Calculated properties

Formula & Space group & Case & Theory & Formation energy [eV/atom] \\
\hline
HfSiTe & P4/nmm & - & r²SCAN+D4 & -0.81 \\
Be$_{8}$Cu$_{4}$Ir$_{4}$H & Pmm2 & ISPIN = 1 & DFT (r2SCAN) & -0.36 \\
Ni$_{4}$ScGe & Cmmm & - & DFT (r2SCAN) & -0.45 \\
GaMo$_{6}$Si$_{11}$ & P2$_{1}$/m & - & DFT (r2SCAN) & -0.42 \\
Cs2SrPbF6 & Cmcm & no spin & hybrid DFT (HSE06) & -3.01 \\
AuLiF$_{4}$ & Cmc2$_{1}$ & - & r²SCAN+rVV10 & -1.89 \\
ScGdRb$_{2}$O$_{4}$ & Pbcm & - & DFT (r2SCAN) & -2.88 \\
AlCu$_{4}$ & P2$_{1}$3 & - & DFT (r2SCAN) & -0.12 \\
CoCuLa$_{2}$O$_{6}$ & P2$_{1}$/c & - & DFT (r2SCAN) & -2.41 \\
AlCdSbSe & R3m & - & DFT (r2SCAN) & -0.55 \\
SnRbGeSiP$_{3}$ & C2/m & - & r²SCAN+rVV10 & -0.29 \\
V$_{5}$O$_{20}$P$_{3}$ & P$\bar{4}$ & - & hybrid DFT (HSE06) & -2.33 \\
Al$_{2}$Ni$_{6}$Zr$_{3}$ & Im$\bar{3}$m & - & DFT (r2SCAN) & -0.57 \\
Ga$_{2}$GeO$_{5}$ & Pnma & - & DFT (r2SCAN) & -1.95 \\
LaWB4 & Cmmm & - & r²SCAN+rVV10 & -0.50 \\
SnAlCaN$_{3}$ & Cm & - & hybrid DFT (HSE06) & -0.74 \\